Calculated properties

formula & symmetry & method & AFQMC correction to the cohesive energy [eV atom⁻¹] \\
\hline
trigonal Ca₂SrSb₂ & P3̄m1, No. 164 & AFQMC on cohesion (against r²SCAN+rVV10) & -0.29 \\
rhombohedral BaRbBr₃ & R3c, No. 161 & AFQMC on cohesion (against r²SCAN+rVV10) & -0.07 \\
tetragonal ordered InAs₀.₅P₀.₅ & P4̄m2, No. 115 & AFQMC on cohesion (against r²SCAN) & 0.09 \\
rock-salt MgSe & Fm-3m & AFQMC on cohesion (against r²SCAN) & 0.01 \\
Cu2BeGeS4 & I-42m & AFQMC on cohesion (against r²SCAN) & 0.01 \\
chalcopyrite-type ZGP & - & AFQMC on cohesion (against r²SCAN) & 0.06 \\
AgBiBr4 & P2/m & AFQMC on cohesion (against r²SCAN+rVV10) & -0.06 \\
monoclinic RbGeH & P2₁/m, No. 11 & AFQMC on cohesion (against r²SCAN) & 0.03 \\
tetragonal barium sulfate & I4₁/amd, No. 141 & AFQMC on cohesion (against r²SCAN) & -0.06 \\
orthorhombic Si₂CN₄ & Aea2, No. 41 & AFQMC on cohesion (against r²SCAN) & 0.00 \\
rhombohedral MgPbO₃ & R3c, No. 161 & AFQMC on cohesion (against r²SCAN) & 0.10 \\
monoclinic K₂TeS₄ & C2/m, No. 12 & AFQMC on cohesion (against r²SCAN+rVV10) & -0.10 \\
LiTl2GaF6 & Fm-3m & AFQMC on cohesion (against r²SCAN) & 0.02 \\
tetragonal MgCsAs & P4/nmm, No. 129 & AFQMC on cohesion (against r²SCAN+rVV10) & -0.16 \\
tetragonal ordered BeSe₀.₅S₀.₅ & P4̄m2, No. 115 & AFQMC on cohesion (against r²SCAN) & -0.02 \\
tetragonal germanium ditelluride & I4̄2d, No. 122 & AFQMC on cohesion (against r²SCAN+rVV10) & -0.09 \\